DFT results

| crystal | space group | case | method | remark | surface energy [J/m2] |
|---|---|---|---|---|---|
| rhombohedral In4Lu15N20Nb(01-18) surface | R3m, rhombohedral | - | r²SCAN | - | 1.52 |
| orthorhombic AgNa2Sb(110) surface | Cmcm, orthorhombic | - | r²SCAN | - | 0.37 |
| CdPtO2(OH)2 | C2/m | (100) surface | r2SCAN+rVV10 | - | 0.54 |
| CNAS (Al3Ca3NbO14Si2) | - | (10-10) slab | r²SCAN | - | 1.11 |
| trigonal NiPd2Se3Te3(0001) surface | P31m, trigonal | NM calculation | r2SCAN+rVV10 | - | 0.37 |
| monoclinic BeGe20N40Si10(10-1) surface | Pm, monoclinic | - | r²SCAN | - | 1.99 |
| trigonal BeMg2P4Zn3(0001) surface | P-3m1, trigonal | - | r²SCAN | - | 0.53 |
| LiYO2 | R-3m | (01-12) surface | r²SCAN | perhaps lowered by a distortion | 0.92 |
| hexagonal Co3GaTa2(11-20) surface | P63/mmc, hexagonal | - | r²SCAN | - | 2.56 |
| Ba3Cu2Sc2O5Te2 | I4/mmm | (001) surface | r²SCAN | may be polar | 1.19 |
| rhombohedral InO6Sc3(01-12) surface | R3, rhombohedral | - | r²SCAN | - | 1.35 |
| TiNbN2 | P4/mmm | (001) surface | r²SCAN | - | 1.44 |
| tetragonal Al2Fe5Ge(100) surface | P4/nmm, tetragonal | - | r²SCAN | perhaps lowered by a distortion | 1.33 |
| trigonal Ir2NiO6(01-11) surface | P321, trigonal | - | r²SCAN | - | 1.78 |
| tetragonal As2Ba4Te(310) surface | I-42d, tetragonal | - | r2SCAN+rVV10 | - | 0.70 |
| monoclinic NO2TaTi2(010) surface | C2/m, monoclinic | - | r²SCAN | - | 1.23 |